monoclinic NbVB₈ [C2/m, #12] (3 GPa) was studied in LDA, where its density of states within about 0.2 eV of the Fermi level equals 0.321 states/eV per atom.